DFT results

Tl3OsBr2Cl6 in C2/m by r2SCAN+rVV10 → m_e* 3.90 mₑ
K2GeSeS2 in No. 12 by r2SCAN+rVV10 → m_e* 0.96 mₑ
TaHfLaO6 in No. 163 by r2SCAN → m_e* 3.20 mₑ
C8H14O4 in No. 14 by r2SCAN+rVV10 → m_e* 4.20 mₑ
Mn2Zn4K2Si4O15 in No. 44 by r2SCAN+U → m_e* 0.45 mₑ
NdErO2CN2 in No. 156 by r2SCAN → m_e* 0.80 mₑ
Ga2CaBa2P4 in No. 12 by r2SCAN+rVV10 → m_e* 0.33 mₑ
ordered In1.5Al0.5O3 in No. 148 by r2SCAN → m_e* 0.25 mₑ
PbMgS2O8 in No. 12 by r2SCAN → m_e* 1.50 mₑ
ReNaCsH9 in No. 62 by r2SCAN → m_e* 2.50 mₑ
calcium triflate (CaC2S2O6F6) in No. 148 by r2SCAN+rVV10 → m_e* 0.91 mₑ
UBeBaS4 in No. 11 by r2SCAN → m_e* 6.00 mₑ
ZnIn2TeS3 in P2/m by r2SCAN+rVV10 → m_e* 0.26 mₑ
NpTl2NaS4 in No. 10 by r2SCAN+rVV10 → m_e* 0.82 mₑ
ordered ZnTe0.2Se0.8 in No. 160 by r2SCAN → m_e* 0.13 mₑ
N2O4 in P-1 by r2SCAN+rVV10 → m_e* 3.10 mₑ